Computed values

1. Mg3AlGaS6 in R3m: BLYP (remark: doubtful: the gap is so narrow that the bands may be inverted) harmonic mean of the directional hole effective masses 0.627 mₑ
2. MgZn₅CdS₇ in Cm: PBEsol harmonic mean of the directional hole effective masses 0.449 mₑ, Voigt–Reuss–Hill shear modulus 28.36 GPa, aggregate Young's modulus Y (VRH) 75.22 GPa, Voigt-Reuss-Hill Poisson ratio ν_VRH 0.326, polycrystalline longitudinal elastic wave velocity v_l 5.237 km s⁻¹
3. HfTi₂Fe₂OsAl₆ in Cm: HISS (remark: doubtful) harmonic mean of the directional hole effective masses 0.530 mₑ
4. ordered AlTe₀.₅S₀.₅ in C2/m: rVV10 harmonic mean of the directional hole effective masses 0.403 mₑ, Voigt–Reuss–Hill shear modulus 10.31 GPa, aggregate Young's modulus Y (VRH) 27.56 GPa, highest Gamma-point phonon wavenumber of the calculated cell 439.7 cm⁻¹, AlTe–AlS mixing energy (P3̄m1 endmembers as reference) 37.05 meV per atom, Voigt-Reuss-Hill Poisson ratio ν_VRH 0.337
5. Ga₂AlAs₃ in C222₁: r2SCAN+D4+SOC harmonic mean of the directional hole effective masses 0.164 mₑ
6. LuHfSbO₆ in P312: AM05 (remark: doubtful) harmonic mean of the directional hole effective masses 2.205 mₑ
7. Cs2KCl3 in P-3m1: LDA (remark: doubtful) harmonic mean of the directional hole effective masses 1.465 mₑ
8. Cd₂Ge₂P₃Sb in C2: r2SCAN harmonic mean of the directional hole effective masses 0.129 mₑ
9. Ba₂AlInO₅ in Fmm2: HLE16 (remark: doubtful) harmonic mean of the directional hole effective masses 2.906 mₑ
10. NaAgAl₂S₂Te₂ in C2: LDA (remark: doubtful) harmonic mean of the directional hole effective masses 0.402 mₑ
11. SrMg5N2Sb2 in I4/mmm: PBEsol (remark: doubtful: the gap is so narrow that the bands may be inverted) harmonic mean of the directional hole effective masses 0.090 mₑ
12. Zn2As3Br in C2/c: LDA harmonic mean of the directional hole effective masses 0.541 mₑ, Voigt–Reuss–Hill shear modulus 29.70 GPa, aggregate Young's modulus Y (VRH) 76.13 GPa, Voigt-Reuss-Hill Poisson ratio ν_VRH 0.282, polycrystalline longitudinal elastic wave velocity v_l 4.146 km s⁻¹
13. K₂CaMg₂Te₄ in C2/m: PBEsol (remark: doubtful) harmonic mean of the directional hole effective masses 0.618 mₑ
14. Na₂HOBr in P2₁/m: LDA (remark: doubtful) harmonic mean of the directional hole effective masses 0.805 mₑ
15. SnGe₄Si₇ in P3m1: HSE06 (remark: doubtful: the gap is so narrow that the bands may be inverted) harmonic mean of the directional hole effective masses 0.200 mₑ
16. SrSbS₂Cl in C2/m: r2SCAN harmonic mean of the directional hole effective masses 2.374 mₑ